Computed values

At the BLYP level, the (10-11) trigonal Ag6Ba2In surface (space group P-3m1, no. 164) (8.2 Å thick film) shows a density of states within about 0.2 eV of the Fermi level of 0.569 states/eV per atom.